| formula | theory | remark | atomic adsorption energy at the ascending step edge, relative to the free atom (negative if bound) [eV] |
|---|---|---|---|
| single tungsten adatom at an A-type step, with its square microfacet, on Pd(111) | r2SCAN+rVV10 | this method missed its lab check on metal adatoms; the adatom is metastable, as it's lower once it enters or rearranges the surface; the slab's magnetism may be an artefact | -6.935 |
| single indium adatom at an A-type step, with its square microfacet, on Ag(111) | RPBE | the same calculation in r2SCAN+rVV10 missed its lab check on metal adatoms | -2.175 |